Calculated properties

We ran r²SCAN+SOC on a (0 0 1)-oriented surface of NbGe [P2_13] (slab thickness = 15.3 Å) and found that its work function is 4.10 eV.

We ran LDA on a (1 0 0)-oriented surface of TaWAu [P4/nmm] (slab thickness = 8.2 Å) (remark: doubtful: it includes the strain energy of another functional's geometry) and found that its surface energy is 2.85 J/m2.

We ran PBEsol on Sc_Zr in C15 ZrMo2 (substitution level 1/8) and found that its density of states within about 0.4 eV of the Fermi level is 0.664 states/eV per atom.

When Ca3AuAl3Ge2 [P31m] is calculated with r2SCAN, the lattice constant a is 6.995 Å and the lattice constant c is 4.379 Å.

We ran HSE06 on a neutral Ta-on-Nb antisite in Ta4NbCN4 [P3m1] (40-atom cell, from the pure elements) (remark: doubtful: it includes the strain energy of another functional's geometry) and found that its defect formation energy is -0.03 eV.

We ran HSE06 on Co_Al (q = 0) in Sc2Co3Al [R-3m] (calculated in a cell of 24 atoms) and found that its spin polarisation near the Fermi level is -0.36 %, its net spin moment of the cell is 12.26 μB and its largest spin moment on one atom is 1.932 μB.

We ran r2SCAN on a neutral Se vacancy in BaAg2InSe4 [I-42m] (32-atom cell) and found that its density of states within about 0.4 eV of the Fermi level is 0.211 states/eV per atom.

We ran r2SCAN on vanadium on the niobium site in FeNbF6 [Fm-3m] (substitution level 1/4) (remark: doubtful: the run may have ended in a false, metastable or unconverged electronic or spin state) and found that its density of states within about 0.4 eV of the Fermi level is 0.464 states/eV per atom, its spin polarisation near the Fermi level is -43.45 % and its net spin moment of the cell is 16.82 μB.

When L12 NbRu3 is calculated with revTPSS, the density of states within about 0.4 eV of the Fermi level is 1.117 states/eV per atom.

We ran r²SCAN+SOC on Y_i (q = 0) in LaYPS [R3m] (52-atom supercell, referenced to the pure elements) (remark: doubtful: it includes the strain energy of another functional's geometry) and found that its defect formation energy is 4.94 eV.

When SrAgVTe3 [P2_1/m] is calculated with HISS (remark: doubtful: the run may have ended in a false, metastable or unconverged electronic or spin state), the calculated band gap is 0.00 eV.

When a (1 0 0)-oriented surface of YNbSi [I4/mmm] (slab thickness = 5.9 Å) is calculated with HSE06 (remark: doubtful: it includes the strain energy of another functional's geometry), the surface energy is 1.91 J/m2.

We ran PBEsol on yttrium niobate [I4_1/amd] and found that its energy of formation is -3.18 eV/atom.

When Mg_Li (q = 0) in LiMgPtSb [F-43m] (calculated in a cell of 32 atoms) is calculated with r2SCAN, the density of states within about 0.4 eV of the Fermi level is 0.207 states/eV per atom.

When a sheet of SnGeS2Se2 [Cm] (2 layers) is calculated with PBEsol+D3(BJ) (remark: doubtful: the gap is so narrow that the bands may be inverted), the hole mass (harmonic mean over directions) is 0.450 m_e.

We ran r2SCAN on V7Fe6 [R-3m] (remark: doubtful) and found that its elastic constant C13 is 93.79 GPa, its elastic constant C33 is 299.3 GPa, its elastic constant C44 is 74.18 GPa, its largest spin moment on one atom is 1.943 μB, its Poisson's ratio (Hill average) is 0.274 and its longitudinal speed of sound in a polycrystal is 6.561 km/s.

When a (10-10)-oriented surface of Mg2Tl [P-62m] (slab thickness = 7.0 Å) is calculated with r2SCAN, the surface energy is 0.62 J/m2.

When Sn_Si (site 1 of 3) in Mg9Si5 [P6_3/m] (substitution level 1/10) is calculated with HSE06 (remark: doubtful: the average over energy may be far from the value at the Fermi level itself, and can even change the other way), the density of states within about 0.4 eV of the Fermi level is 0.058 states/eV per atom.

We ran LDA on a (11-20)-oriented surface of KZnP [P6_3/mmc] (slab thickness = 8.1 Å) and found that its electron affinity is 2.67 eV.

When a (10-10)-oriented surface of AgGa3Al [P6_3mc] (slab thickness = 7.7 Å) is calculated with PET-MAD-S 1.6 (machine-learned potential), the surface energy is 0.70 J/m2.

When Al3PAs2 [C2] is calculated with LC-ωPBE, the calculated widest gap near the Fermi level is 6.448 eV and the calculated gap between filled and empty levels is 6.448 eV.

We ran HSE12s on Pb_Sn in a sheet of SnPt2Se6 (substitution level 1/4) and found that its ionization energy is 6.33 eV.

When K4InBr5 [I4/m] is calculated with MACE-MPA-0 (machine-learned potential), the elastic constant C44 is 4.21 GPa, the Poisson's ratio (Hill average) is 0.309, the longitudinal speed of sound in a polycrystal is 2.836 km/s, the transverse speed of sound in a polycrystal is 1.490 km/s and the elastic Debye temperature is 147.7 K.

We ran optPBE-vdW on Sb_As (next to 3 Hf and 3 Mn) in MnHfAs2 [P-3m1] (substitution level 1/16) and found that its density of states within about 0.4 eV of the Fermi level is 0.457 states/eV per atom, its spin polarisation near the Fermi level is -14.16 %, its net spin moment of the cell is 29.66 μB and its largest spin moment on one atom is 3.642 μB.